First-principles data

* clean (100)-oriented TiN surface, O atom (bonded to C and Hf, and to Ti of the surface; one of 4 alike) of intact adsorbed Hf(OMe)4, surface coverage 0.86 nm⁻²: r2SCAN ΔSCF on r2SCAN+rVV10 geometries (remark: not checked against measurements) initial-state part of the O 1s shift (relative to O bonded to C and Hf in gaseous Hf(OMe)4, after adding the adsorbate-free surface's work function) 0.50 eV